Calculated properties

formula & symmetry & theory & remark & result \\
\hline
scandium tantalate & No. 12 & BLYP & - & electron effective mass 0.97 m_0 \\
ordered AuBr$_{0.5}$I$_{0.5}$ & No. 101 & HSE06+D3(BJ) & doubtful: it relaxed to a cell whose proportions differ from the given one's by over 8% & lowest optical-branch frequency at the BZ center (negative for an imaginary mode) 23.58 cm^-1 \\